Simulation summary

| Crystal | Symmetry | Theory | Debye temperature ΘD from the average sound velocity [K] |
|---|---|---|---|
| scandium hafnium phosphide (ScHfP2) | #166 | PBEsol | 438.3 |
| SnGeSi4 | #119 | PBEsol | 428.1 |
| intermetallic Ca2CuAu | #65 | r2SCAN | 218.7 |
| tantalum manganese silicide (TaMn2Si) | #225 | PBEsol | 493.5 |
| intermetallic Pt3AgCu4 | #25 | SevenNet-l3i5 (machine-learned potential) | 250.3 |
| PtNiCu6 | C2/m | PBEsol | 343.5 |
| Sc5ZrN6 | C2/m | PBEsol | 866.5 |
| lutetium copper oxide (LuCuO3) | #62 | PBEsol | 406.0 |
| scandium copper silver selenide (Sc3Cu2AgSe6) | #162 | PBEsol | 278.4 |
| ordered Cs2As0.5P2.5 | #8 | PET-OMat-S (machine-learned potential) | 147.5 |
| In2Ga3As2Sb3 | Imm2 | PBEsol | 241.4 |
| intermetallic La3Ni4In2 | #12 | PET-OMat-S (machine-learned potential) | 192.4 |
| NiPS | P21/c | PBEsol | 485.5 |
| Sc2BiTe | C2/m | PBEsol | 251.6 |
| Zr2VN2 | C2/m | PBEsol | 620.7 |
| hafnium nickel silicide (Hf2NiSi2) | #127 | PBEsol | 414.2 |
| hafnium tantalum germanide (HfTa2Ge2) | #127 | PBEsol | 364.8 |
| FrK2AgAu2Bi2 | C2/m | r2SCAN | 119.5 |
| intermetallic BaCu2In | #166 | PBEsol | 202.8 |
| Zr3Ir2NiZnAl2 | Amm2 | PBEsol | 346.0 |
| ordered CdSe0.25Te0.75 | #38 | PBEsol | 165.3 |
| intermetallic BaAg5Ga2 | #71 | PBEsol | 194.8 |
| iridium nickel germanide (Ir2NiGe4) | #12 | PBEsol | 294.8 |
| hafnium tantalum chromium nitride (HfTaCrN3) | #12 | MACE-MPA-0 (machine-learned potential) | 391.0 |
| zinc mercury sulfide (Zn2HgS3) | #36 | r2SCAN | 267.1 |
| K4ZnAsP | R3m | MACE-MPA-0 (machine-learned potential) | 189.9 |
| Al3PAs2 | #44 | MACE-MPA-0+D3(BJ) (machine-learned potential) | 404.0 |
| KNaGe2As2 | #156 | PBEsol | 270.2 |
| NbIr5 | P2/m | r2SCAN | 440.3 |
| Pt10PbGeP2 | #139 | PET-OMat-S (machine-learned potential) | 181.9 |
| francium gold bromide (Fr5AuBr4) | #139 | PBEsol | 88.05 |
| CsKLi2Cd2O4 | #8 | r2SCAN | 231.6 |